DFT results

Within BEEF-vdW (VASP), O-covered Tc(0001) under a strain of -3% is found to have an O adatom adsorption energy (1/4 ML) of -3.26 eV, an oxygen adsorption energy for the coverage step from 1/4 to 1/2 ML of -3.03 eV, a work function at 1/4 ML relative to the clean surface of 0.37 eV and a frequency of the oxygen vibration normal to the surface at 1/4 ML coverage of 521 cm-1.